First-principles data

V2Pt3 (space group Immm, orthorhombic) (at 3 GPa) was studied in PBEsol, where its atomic volume equals 13.9 Å³ per atom.